Calculated properties

- amorphous Hf54Si24Ta22 oxide: DFT (r2SCAN) (remark: a learned potential made the glass) static relative permittivity ε_r 13.143
- amorphous HfO2-SrO (molar ratio 74:26): DFT (r2SCAN) (remark: a learned potential made the glass) static relative permittivity ε_r 16.078
- amorphous HfO2-MgO-Al2O3-TiO2 (molar ratio 40.2:34.5:14.9:10.3): DFT (r2SCAN) (remark: a learned potential made the glass) static relative permittivity ε_r 13.803
- amorphous Al51Y26Hf18Ti5 oxide: DFT (r2SCAN) (remark: a learned potential made the glass) static relative permittivity ε_r 15.666
- amorphous Si50K28Zn22 oxide: DFT (r2SCAN) (remark: a learned potential made the glass) static relative permittivity ε_r 6.245
- amorphous SiO2-GeO2-Al2O3 (molar ratio 89.7:7.2:3.1): DFT (r2SCAN) (remark: a learned potential made the glass) static relative permittivity ε_r 3.770
- amorphous Si0.88B0.12O0.22N1.15: DFT (r2SCAN) (remark: a learned potential made the glass) static relative permittivity ε_r 7.566
- amorphous Al46B38Zr16 oxide: DFT (r2SCAN) (remark: a learned potential made the glass) static relative permittivity ε_r 8.932
- amorphous Ta57Nb29Hf14 oxide: DFT (r2SCAN) (remark: a learned potential made the glass) static relative permittivity ε_r 19.382
- amorphous Ge18Sb17Se65: DFT (r2SCAN) (remark: a learned potential made the glass) static relative permittivity ε_r 13.099
- amorphous Ge38Te29Si25Se8: DFT (r2SCAN) (remark: a learned potential made the glass) static relative permittivity ε_r 15.939
- amorphous Ta2O5-La2O3-SiO2-HfO2 (molar ratio 54.1:26.1:10.8:9): DFT (r2SCAN) (remark: a learned potential made the glass) static relative permittivity ε_r 19.249